1. EuO (europium(II) oxide) (P6_3/mmc): r2SCAN+U, with Eu²⁺ and U = 5 eV position of the lowest unoccupied 4f level (r2SCAN+U) 11.9 eV, highest filled 4f level in r2SCAN+U 1.9 eV
2. Na2MnSe3 (C2/m): r2SCAN ΔHf -1.0 eV/atom
3. NaRuTeO6 (P2/c): r2SCAN+rVV10 magnetic moment 0.0 μB/atom
4. BaFe4O7 (P312): r2SCAN ΔHf -2.0 eV/atom